Computed values

CsBiTe2 in P-3m1 was studied in HSE06, where its theoretical Eg (direct) equals 1.80 eV and its bandgap calculated with spin–orbit coupling (SOC) equals 0.74 eV.